DFT results

[PBEsol] Sr2Ag3Au3Ga8 [Immm, orthorhombic]: N(E) within ~0.4 eV of EF = 0.375 states/eV per atom, excess enthalpy over a mechanical mixture of P4/mmm SrAg3Ga4 and P4/mmm SrAu3Ga4 = -1.142 meV per atom
[mBEEF] TiRh3 [Pm-3m]: N(E) within ~0.4 eV of EF = 0.809 states/eV per atom
[PBEsol] BaCuZn2 [R-3m], neutral C interstitial, 32-atom cell: N(E) within ~0.4 eV of EF = 0.567 states/eV per atom
[HSE06] CaAgZnSi2 [I-4m2, tetragonal], neutral native Ag interstitial (Ag_i), 25-atom simulation cell: N(E) within ~0.4 eV of EF = 0.139 states/eV per atom
[LDA] YSc2N [R-3m, rhombohedral], neutral Y-on-Sc antisite defect (YSc), 36-atom simulation cell: N(E) within ~0.4 eV of EF = 0.972 states/eV per atom
[vdW-DF2] Hf4Zr2CO2 [C2/m, monoclinic]: N(E) within ~0.4 eV of EF = 0.774 states/eV per atom, excess enthalpy over a mechanical mixture of P-31m Zr6CO2 and P-31m Hf6CO2 = 1.458 meV per atom
[r²SCAN+SOC] MoSi3C4 [Pmm2, orthorhombic], Ga-for-Si substitution (GaSi) (site 2 of 2), doped with 16.7% gallium: N(E) within ~0.4 eV of EF = 0.332 states/eV per atom
[r2SCAN] BaSrPd2Ga2 [P-3m1, trigonal], Sn-for-Ga substitution (SnGa), substitution level 1/8: N(E) within ~0.4 eV of EF = 0.698 states/eV per atom